Calculated properties

[ωB97M-V/SMD//B3LYP-D4] aqueous-phase attack of the OH⁻ ion that cleaves the Si–N bond of Si(OH)3-N(SiH3)2 (a cluster representing silicon nitride), 3 further explicit waters, etchant at 1 mol/L, associative path (remark: this method missed its lab check; ωB97M-V's Si-N barriers are far below those from measured etch rates): gas-phase electronic component of the free-energy barrier at 25 °C = 25.5 kJ mol⁻¹, continuum solvation term of the activation Gibbs energy ΔG‡ at 25 °C = 39.6 kJ mol⁻¹, ΔZPE‡ at 25 °C = 0.9 kJ mol⁻¹, thermal contribution to the activation enthalpy (excluding zero-point energy) at 25 °C = -2.8 kJ mol⁻¹, −TΔ‡S (25 °C) = 5.4 kJ mol⁻¹
[HISS] monoclinic zirconia, W replacing Zr, net spin 0 μB at charge +2 and 1 μB at charge +1 (remark: this method missed its lab check): charge-state transition level (+2/+1) referenced to the VBM = 3.28 eV, charge-state transition level (+2/+1) under the CBM = 2.86 eV
[rev-vdW-DF2] H scission step BH2OC(CH3)(CHC(CH3)(O))* → BHOC(CH3)(CHC(CH3)(O))* + H* on the (0001) facet of Co: B–H distance in the transition state, breaking bond = 1.82 angstrom, TS imaginary mode frequency with a frozen slab (absolute value) = 544 1/cm, net Bader charge of the adsorbate at the transition state = -1.03 e, ZPVE correction to the forward barrier height = -0.10 eV
[B2GP-PLYP-D3(BJ)//ωB97X-D3(BJ)] gas-phase dissociation BMe(NMe2) → B(NMe2) + CH3 (remark: not checked against measurements): bond dissociation energy D_0 = 2.91 eV
[r2SCAN+rVV10] methylated amorphous SiO2 (a model of SiOCH), with 2.8 Si-CH3 and 1.4 OH per nm², reaction O-H* + Ta(NMe2)5 → O-Ta(NMe2)4* + HNMe2 (Ta(NMe2)5 = pentakis(dimethylamido)tantalum), 1.45 nm² cell (remark: one patch of a glass that a learned potential made; the slab may have a lower form): length of the Ta-O bond created by the reaction, measured in the product = 1.97 angstrom
[DFT (r2SCAN)] Au [Fm-3m], jump of one solute Ag atom into a neighboring Au vacancy, 2.92 Å jump with fractional vector 0, 0.5, 0.5 (remark: not checked against measurements): energy barrier E_b = 0.50 eV
[PBE0-D3(BJ)//ωB97X-D3(BJ)] gaseous W(O)H⁻, triplet, anion of: hydridooxotungsten (remark: the singlet is spin-contaminated, so the true gap is probably about twice this): ΔE_elec(singlet − triplet) = 0.24 eV
[r2SCAN+rVV10] bare W(110) surface, reaction SiH(NMe2)3 → Si(NMe2)3* + H* (SiH(NMe2)3 = tris(dimethylamino)silane) at a full inhibitor layer of aniline (bound by aniline → C6H6N* + ½ H2; 2.0 per nm²), 1.48 nm² cell (remark: not checked against measurements; its electronic state is in doubt): energy barrier with respect to the adsorbed state = 0.54 eV
[rev-vdW-DF2//r2SCAN+rVV10] bare Mo(110), reaction MoOF4 → MoOF3* + F* at a full inhibitor layer of aniline (bound by aniline → C6H6N* + ½ H2; 2.6 per nm²), less one molecule per cell,, 1.54 nm² cell (remark: not checked against measurements; from a constrained structure, not a true saddle): transition-state energy relative to the separated reactants = -4.43 eV
[r2SCAN-D4//ωB97X-D3(BJ)] gas-phase dissociative ionization e⁻ + InH3(NMe3) → InH2(NMe3)⁺ + H + 2 e⁻ (remark: not checked against measurements): thermochemical threshold at 0 K = 8.58 eV
[transition-state theory with Eckart tunneling on PW6B95-D3(BJ)//ωB97X-D3(BJ)] gas-phase abstraction reaction of H atoms with Ga(CH3)3 to give Ga(CH2)(CH3)2 and H2: log10 of the bimolecular rate constant in cm³/(molecule·s) at 100 °C (high-pressure limit) = -13.4, log10 of the bimolecular rate constant in cm³/(molecule·s) at 200 °C (high-pressure limit) = -12.8, log10 of the bimolecular rate constant in cm³/(molecule·s) at 300 °C (high-pressure limit) = -12.3, log10 of the bimolecular rate constant in cm³/(molecule·s) at 400 °C (high-pressure limit) = -12.0
[PBEsol on r2SCAN+rVV10 geometries] isolated slab with 6 metal-atom layers built from bulk ferroelectric Pca21 Hf0.5Zr0.5O2 in the (100) orientation, polar axis c, Hf and Zr in alternate planes, with 1 × (O replaced by NH) on each face per 26 Å² cell (remark: not checked against measurements; sensitive to the arrangement of H): electron potential energy in vacuum outside the positive polar surface minus that outside the negative one = -0.20 eV
[PBE0-D3(BJ)] gaseous GeCl4(NH3): shortest Ge-Cl bond length (center to ligand) = 2.161 angstrom, upper end of the range of central Ge to ligand Cl distances = 2.178 angstrom, interatomic distance between the central germanium atom and the nitrogen atom of the ligand = 2.220 angstrom, IAO partial charge of the central Ge atom = 1.03 e, central-atom Ge charge from Bader charge analysis = 2.02 e
[HSE06 on r2SCAN geometries] silicon [Fd-3m, cubic], Au_Si at the 30° Shockley partial, Burgers vector 1/6⟨112⟩, line along ⟨110⟩, glide plane (111), core structure: glide set, with its core atoms paired along the line, one defect per 15.4 Å of line (remark: the same calculation in r2SCAN missed its lab check): defect–dislocation binding energy at E_F = E_V + 0.16 eV, positive for attraction = 1.28 eV, defect–dislocation binding energy at E_F = E_V + 1.11 eV, positive for attraction = 1.61 eV
[DFT (r2SCAN)] amorphous mixed oxide of indium, gallium and zinc in the atomic proportions 2:1:3, O atom (bonded to 3 In; to 3 In and 1 Zn without the defect; 2.50 Å from the defect) at interstitial H (charge +1; as a hydroxyl; nearest metals Zn at 2.4 Å, Zn at 2.4 Å, In at 2.7 Å, In at 2.8 Å and In at 2.8 Å) (remark: not checked against measurements; a learned potential made the glass; without the cell's charged background, about 0.2 eV higher per unit of positive charge; with the core hole its sign may differ): initial-state oxygen 1s core-electron binding energy minus its mean value in the film without defects = -0.20 eV, ΔE_B(O 1s, initial state) with respect to the same site in the defect-free cell = -0.07 eV
[r2SCAN-D4//ωB97X-D3(BJ)] electron-impact fragmentation of IrOCl2 gas into the cation IrOCl⁺ and the atomic anion Cl⁻ (remark: not checked against measurements): thermochemical threshold at 0 K = 9.67 eV
[r2SCAN+rVV10] 5-layer stack of WS2 in AbA BcB CbC AcA CbC stacking, sites lettered from the bottom, anions in capitals (remark: not checked against measurements): atom-averaged electrostatic potential of layer 2 minus that of layer 1 (counting from the bottom) = -46.8 mV, interlayer charge transfer (electrons moving from layer 1 up to layer 2) = 1.65 ×10¹² cm⁻², atom-averaged electrostatic potential of layer 3 minus that of layer 2 (counting from the bottom) = 0.3 mV, interlayer charge transfer (electrons moving from layer 2 up to layer 3) = 0.00 ×10¹² cm⁻², atom-averaged electrostatic potential of layer 4 minus that of layer 3 (counting from the bottom) = 54.8 mV, interlayer charge transfer (electrons moving from layer 3 up to layer 4) = -1.72 ×10¹² cm⁻²
[r2SCAN ΔSCF on r2SCAN+rVV10 geometries] Ir(111), with a quarter layer of O in fcc hollows (2×2), Cl atom (bonded to Si; one of 2 alike) of intact adsorbed SiH2Cl2, coverage 0.98 per nm² (remark: its lab check passed, but had no case like this; at best metastable, as a reacted form is lower): binding energy E_b of the chlorine 2p3/2 level with respect to the Fermi energy after calibration to one experimental line = 199.73 eV
[r2SCAN+rVV10//rev-vdW-DF2] the reaction CH3NH* → CH2NH* + H* on Si-terminated PtSi(011) (axes b < a < c) (remark: the same calculation in rev-vdW-DF2 missed its lab check): forward barrier E_a,fwd, referenced to the adsorbed reactant = 0.86 eV
[RPBE] N at the Σ3 (111)[1-10] symmetric tilt grain boundary (coherent twin) in fcc Rh, 1.33 solute atoms per nm² (remark: the same calculation in r2SCAN missed its lab check; the solute's site lies off the boundary plane): segregation energy at the most favorable segregation site, referenced to the lowest-energy bulk Rh site (negative means segregation is favorable) = 0.00 eV
[DFT (r2SCAN)] amorphous InGaO_x (In/Ga = 1/1), Ga atom (bonded to 4 O; 2.99 Å from the defect) at an O vacancy holding one H (charge +1; as H on metal; the missing O was bonded to 1 In and 2 Ga; nearest metals Ga at 1.8 Å, In at 2.0 Å, Ga at 2.7 Å, Ga at 3.0 Å and In at 3.2 Å) (remark: not checked against measurements; a learned potential made the glass; without the cell's charged background, about 0.2 eV higher per unit of positive charge; with the core hole its sign may differ): initial-state gallium 1s core-electron binding energy minus its mean value in the film without defects = -0.10 eV, ΔE_B(Ga 1s, initial state) with respect to the same site in the defect-free cell = 0.00 eV
[ωB97M(2)//PBE0-D3(BJ)] gas-phase reaction ReCp(CO)2(PEt3) → ReCp(CO)(PEt3) + CO (remark: not checked against measurements): bond dissociation energy at 298 K (as an enthalpy) = 286.5 kJ mol⁻¹
[LAK ΔSCF on r2SCAN geometries] amorphous mixed oxide of indium, gallium and zinc in the atomic proportions 3:1:1, Zn atom (neighbours O at 1.93, 1.96, 2.00 and 2.09 Å; nearest metal In at 2.90 Å; 2.22 Å from the defect) at an O vacancy (charge +2; the missing O was bonded to 2 In and 2 Zn; nearest metals Zn at 2.2 Å, Zn at 2.7 Å, In at 2.9 Å, Ga at 3.1 Å and Ga at 3.1 Å) (remark: not checked against measurements; a learned potential made the glass; without the cell's charged background, about 0.2 eV higher per unit of positive charge): Zn 2p XPS binding energy shift vs. the mean over Zn atoms in the defect-free film = 0.53 eV
[a collision-limit estimate on r2SCAN-D4//PBE0-D3(BJ)] the gas-phase reaction W(NtBu)2F2 → W(NtBu)2F + F (remark: not checked against measurements): log10 of an upper bound on the high-pressure rate constant in s⁻¹ at 200 °C = -45.1, log10 of an upper bound on the high-pressure rate constant in s⁻¹ at 300 °C = -34.0, log10 of an upper bound on the high-pressure rate constant in s⁻¹ at 400 °C = -26.3